DFT results

- monoclinic CaMn2Al2O7 [C2/c]: PBE+U lattice constant a 13.41 Å, lattice parameter b 8.944 Å, c-axis length 5.688 Å, conventional unit cell angle β 103.2 deg
- hexagonal BaZrSe3 [P63/mmc]: DFT-PBE lattice constant a 7.221 Å, c-axis length 6.421 Å, mass per unit volume 5.332 g/cm3, mean nearest-neighbour (NN) spacing 2.877 Å